DFT results

## Sr, (10-10) film, about 7 Å thick, with Ba for the outermost Sr
DFT-PBEsol results
WF: 2.42 eV

## YNbSe4 in P2/m, sheet, 2 layers
vdW-DF results
WF: 5.87 eV